(101) surface of α-cristobalite SiO2 with 4.9 Q³ silanols/nm², band of the rock of CH3 bonded to In (the lower in wavenumber of 2 such; 2 modes per cell) at the reacting site after the step Hf-O-H* + InMe3 → Hf-O-InMe2* + CH4 (earlier: HfCl4 binds at O-H and loses Cl as HCl, then H2O replaces the grafted group's Cl with OH, releasing HCl (three times)), cell covering 1.6 square nanometres by r2SCAN+rVV10 (remark: not checked against measurements; the product may have lower forms; less sure, as it couples to atoms that were held) => IIR per cell (E ⊥ surface) 10 km/mol